DFT results

According to r²SCAN, of the electrons alone, at long wavelengths, the lithium indium bromide LiInBr4 (No. 82) has a n_max − n_min of 0.021 and an optical refractive index of 1.782.